Computed values

In4Sn3O12 in P-1 by DFT-r2SCAN -> self-trapped hole (STH) level above Ev 1.48 eV, STH binding energy 0.52 eV
Cr2PdO6 in P2/m, no. 10 by DFT-r2SCAN -> G-modulus 118 GPa, Young's modulus 302 GPa
LiCaLuMgS4 in P2/m by DFT-PBEsol -> volume per atom 19.4 Å³ per atom
tungsten(IV) telluride in C2/m, no. 12 by r2SCAN+rVV10 -> G-modulus 23 GPa, Young's modulus 58 GPa [experiment: WTe2 (Pmn21): Young's modulus 149.1 GPa (monolayer)]
Al3Rb6H4F11 in Pmm2, no. 25 by DFT-HSE06 -> calculated energy band gap 6.89 eV
PbPdSi in P2_13, no. 198 by DFT-r2SCAN -> total magnetic moment per atom 0.00 μ_B/atom
Al5InZn3Se12 in C2, no. 5 by r2SCAN+rVV10 -> total magnetic moment per atom 0.00 μ_B/atom
gadolinium(II) oxide in R-3m, no. 166, (10-11) face by r2SCAN+rVV10 (remark: may be polar) -> surface energy 1.15 J m⁻²